Calculations on Ti2TaVS8 [Cmm2] with PBEsol yield an average DOS within approximately ±0.4 eV of the Fermi level of 0.462 states/eV per atom and a spin polarization near the Fermi level of 34.21 %. Calculations on CrN [No. 139] (-4.5% biaxial strain in the (001) plane, other dimensions held) with LDA yield an average DOS within approximately ±0.4 eV of the Fermi level of 0.764 states/eV per atom and a maximum site-projected spin moment of 1.950 μB. Measurements on unstrained CrN (phase not stated) find an ordered moment of 2.36 μB (for Cr, 4.2 K, low-temperature distorted phase, neutron diffraction). Calculations on Al2B4N5P [No. 8] with r2SCAN yield an average DOS within approximately ±0.4 eV of the Fermi level of 0.080 states/eV per atom. With PBEsol, we obtain for Cu6MnO8 [R-3m] (on the lattice of Ni6MnO8) an average DOS within approximately ±0.4 eV of the Fermi level of 0.528 states/eV per atom, a spin polarization near the Fermi level of -0.34 % and a maximum site-projected spin moment of 2.647 μB. With PBE, we obtain for Cu15Al4 [P4/mmm] (-2% biaxial strain in the (001) plane) an average DOS within approximately ±0.4 eV of the Fermi level of 0.311 states/eV per atom and an average of the two in-plane principal stresses (tension taken as positive) of -3.260 GPa. Calculations on pyrite-type IrS2 with WC yield an average DOS within approximately ±0.4 eV of the Fermi level of 0.657 states/eV per atom. Calculations on HfTi2TaSi8 [No. 6] with LDA yield an average DOS within approximately ±0.4 eV of the Fermi level of 0.386 states/eV per atom. Calculations on Na2Mn2PAs [No. 99] (spins alternating (001) planes) with r2SCAN yield an average DOS within approximately ±0.4 eV of the Fermi level of 0.539 states/eV per atom and a maximum site-projected spin moment of 2.284 μB.